Simulation summary

Q: What does HSE06 + SOC give for the a-Ti0.50(Si,Ge)0.50/Si0.5Ge0.5 interface (wide sample 9) with one Si atom on the amorphous side (site 15, surrounded by 5 Ti and 2 Ge) replaced by Se (remark: the film changed)?
A: The energy change on segregation from the bulk is -2.32 eV and the electron SBH shift is -0.0729 eV.

Task: estimate the r2SCAN (VASP, relaxed) result for interstitial S in the amorphous film of an a-Ti0.50(Si,Ge)0.50/Si0.5Ge0.5 contact (site 3, 3 Ti, 3 Ge and 1 Si neighbors, sample 3).
Answer: energy change on segregation from the bulk -1.86 eV, electron SBH shift 0.135 eV and added volume ΔV from the dopant 15.3 Å³

Task: estimate the PET-MAD (a learned potential, unrelaxed) result for sample 3 of the Si0.5Ge0.5/amorphous Ni0.50(Si,Ge)0.50 junction with Si replaced by In at site 3 of plane 1 (neighbour shell of 3 Ni, 2 Ge and 1 Si).
Answer: energy change on segregation from the bulk 0.14 eV

Q: What does PET-MAD (a learned potential, unrelaxed) give for In substituting for Si in plane 3 (site 1, 4 Si neighbors) at the a-Ti0.33Si0.67/Si interface, sample 4?
A: The energy change on segregation from the bulk is 0.31 eV.

Q: What does PET-MAD (a learned potential, unrelaxed) give for B for Si in plane 4 (site 8, with 4 Si as neighbours) at a contact of amorphous Ti0.50Si0.50 on Si, wide sample 7?
A: The energy change on segregation from the bulk is 0.037 eV.

Task: estimate the r2SCAN (VASP, relaxed, force limit: 0.01) result for Al substituting for Si in plane 4 (site 1, 4 Si neighbors) at the a-Ti0.50Si0.50/Si interface, sample 11.
Answer: energy change on segregation from the bulk -0.87 eV, electron SBH shift 0.482 eV and added volume ΔV from the dopant 2.06 Å³

Task: estimate the PET-MAD (a learned potential, unrelaxed) result for C_Si at the a-Ti0.50Si0.50/Si contact (sample 3, plane 1, site 3, neighbours: 4 Ti, 3 Si).
Answer: energy change on segregation from the bulk -0.212 eV

Task: estimate the PET-MAD (a learned potential, unrelaxed) result for Sb substituting for Si in plane 1 (site 1, 4 Si neighbors) at the a-Ti0.50Si0.50/Si interface, sample 21.
Answer: energy change on segregation from the bulk -0.113 eV

Q: What does PET-MAD (a learned potential, unrelaxed) give for substitutional B on Si site 7 (4 Ti, 2 Ge and 2 Si neighbors) in the amorphous Ti0.33(Si,Ge)0.67 contact layer on Si0.5Ge0.5 (sample 4)?
A: The energy change on segregation from the bulk is -0.259 eV.

Q: What does r2SCAN (VASP, relaxed) give for As for Ge in plane 2 (site 1, with 2 Ge and 2 Si as neighbours) at a contact of amorphous Ti0.50(Si,Ge)0.50 on Si0.5Ge0.5, sample 2?
A: The energy change on segregation from the bulk is -0.567 eV, the electron SBH shift is -0.0876 eV and the added volume ΔV from the dopant is 2.64 Å³.

Q: What does PET-MAD (a learned potential, unrelaxed) give for substitutional As on Si site 1, coordinated by 2 Ti and 4 Si, on the film side of the interface between Si and amorphous Ti0.50Si0.50 (wide sample 4)?
A: The energy change on segregation from the bulk is -0.226 eV.

Q: What does HSE06 + SOC give for the gallium impurity occupying germanium site 3 in plane 4, surrounded by 2 Ge and 2 Si, at an amorphous Ti0.50(Si,Ge)0.50 contact on Si0.5Ge0.5 (sample 1)?
A: The energy change on segregation from the bulk is -0.408 eV and the electron SBH shift is 0.874 eV.

Q: What does HSE06 + SOC give for sample 17 of the Si0.5Ge0.5/amorphous Ti0.50(Si,Ge)0.50 junction with Si replaced by In at site 1 of plane 1 (neighbour shell of 1 Ti, 1 Ge and 3 Si)?
A: The energy change on segregation from the bulk is -1.02 eV and the electron SBH shift is 0.152 eV.

Task: estimate the r2SCAN (VASP, relaxed) result for Se substituting for Si in plane 4 (site 1, 4 Si neighbors) at the a-Co0.50Si0.50/Si interface, sample 2.
Answer: energy change on segregation from the bulk -0.841 eV, electron SBH shift -1.25 eV and added volume ΔV from the dopant 3.14 Å³

Task: estimate the r2SCAN (VASP, relaxed, k points: 6) result for the aluminum impurity occupying germanium site 3 in plane 5, surrounded by 1 Ge and 3 Si, at an amorphous Ti0.33(Si,Ge)0.67 contact on Si0.5Ge0.5 (sample 4).
Answer: energy change on segregation from the bulk -0.253 eV, electron SBH shift 0.866 eV and added volume ΔV from the dopant 1.86 Å³

Task: estimate the r2SCAN (VASP, relaxed) result for C substituting for Si in atomic plane 4 of the interface between amorphous Ti0.62(Si,Ge)0.38 and Si0.5Ge0.5 (site 1, coordinated by 2 Ge and 2 Si, sample 3).
Answer: energy change on segregation from the bulk 0.156 eV, electron SBH shift -0.076 eV and added volume ΔV from the dopant -14.7 Å³

Q: What does HSE06 + SOC give for Sb for Ge in plane 4 (site 5, with 3 Ge and 1 Si as neighbours) at a contact of amorphous Ti0.50(Si,Ge)0.50 on Si0.5Ge0.5, wide sample 6?
A: The energy change on segregation from the bulk is -0.81 eV and the electron SBH shift is -0.510 eV.

Task: estimate the PET-MAD (a learned potential, unrelaxed) result for Ga for Si in plane 2 (site 4, with 1 Ti and 4 Si as neighbours) at a contact of amorphous Ti0.50Si0.50 on Si, sample 19.
Answer: energy change on segregation from the bulk -0.207 eV

Q: What does r2SCAN (VASP, relaxed) give for Sn for Si in the film (site 1, with 6 Ti and 2 Si as neighbours) at a contact of amorphous Ti0.50Si0.50 on Si, sample 11?
A: The energy change on segregation from the bulk is 0.418 eV, the electron SBH shift is 0.00221 eV and the added volume ΔV from the dopant is 4.79 Å³.

Task: estimate the HSE06 (VASP, unrelaxed) result for the phosphorus impurity occupying germanium site 4 in plane 3, surrounded by 3 Ge and 1 Si, at an amorphous Ti0.50(Si,Ge)0.50 contact on Si0.5Ge0.5 (sample 4).
Answer: energy change on segregation from the bulk -0.434 eV and electron SBH shift -0.459 eV

Q: What does r2SCAN (VASP, relaxed, datasets: semicore, force limit: 0.015) give for Ga for Si in the film (site 10, with 5 Pt as neighbours) at a contact of amorphous Pt0.50Si0.50 on Si, sample 3?
A: The energy change on segregation from the bulk is -0.985 eV, the electron SBH shift is 0.0144 eV and the added volume ΔV from the dopant is 0.774 Å³.

Q: What does PET-MAD (a learned potential, unrelaxed) give for the sulfur dopant replacing silicon at film site 9, next to 6 Ti and 3 Si atoms, in sample 17 of an amorphous Ti0.50Si0.50 contact to silicon?
A: The energy change on segregation from the bulk is -0.901 eV.

Task: estimate the HSE06 + SOC result for P_Si at the a-Ti0.50Si0.50/Si contact (sample 11, plane 2, site 1, neighbours: 1 Ti, 4 Si).
Answer: energy change on segregation from the bulk -0.488 eV and electron SBH shift -0.135 eV

Q: What does PET-MAD (a learned potential, unrelaxed) give for As substituting for Ge in plane 2 (site 2, 4 Ge neighbors) at the a-Ti0.50Ge0.50/Ge interface, sample 1?
A: The energy change on segregation from the bulk is -0.214 eV.